transition-state theory on RPBE//r2SCAN+rVV10 predicts that the etch step *NH2 + *NH → *N + NH3(g) (NH3 forming from NH2 and a neighbouring NH; once the site has reacted with 3 HF) on bare β-Si3N4(0001) (1.50 nm² cell) (remark: not checked against measurements; the initial surface may have a lower form; the products lie above the transition state; the surface is metastable, as it has a lower form) has a log10 of the rate constant of the barrier-crossing step at 25 °C, with k in s⁻¹ of -0.5, a log10 of the rate constant of the barrier-crossing step at 250 °C, with k in s⁻¹ of 5.4 and a log10 of the rate constant of the barrier-crossing step at 600 °C, with k in s⁻¹ of 8.7.

detailed balance with unit sticking on rev-vdW-DF2 gives Al(N(CH3)2)I2(ads) on gamma-TiAl(110) (Al-terminated) (remark: this method missed its lab check on binding energies; some starts fell apart, so it may be short-lived) a log10 of the rate constant for desorption in s⁻¹ at 200 °C of -8.3, a log10 of the rate constant for desorption in s⁻¹ at 300 °C of -3.6 and a log10 of the rate constant for desorption in s⁻¹ at 400 °C of -0.4.